First-principles data

Formula; Space group; System; Method; Atomic volume [Å^3/atom]
lead zirconium titanium oxide (Pb3ZrTi2O9); Cmmm, orthorhombic; under 6 GPa pressure; DFT-PBEsol; 12.4
TiRuIrAl; P4mm; +1.5% uniaxial strain along [001]; DFT-PBE; 14.3